hybrid DFT (HSE06) predicts that the CsF₆FeGa (112̄0) surface (P312, no. 149) (8.1 Å film) has a mean nearest-neighbour distance of 1.975 Å, a film thickness (nucleus to nucleus) of 7.763 Å and a shortest interatomic distance of 1.765 Å.

DFT (r2SCAN) gives the (10-10) surface of Pd6AlSn2 (P-62m) (18.2 Å film) a mean nearest-neighbour distance of 2.571 Å, a film thickness (nucleus to nucleus) of 16.41 Å and a shortest interatomic distance of 2.462 Å.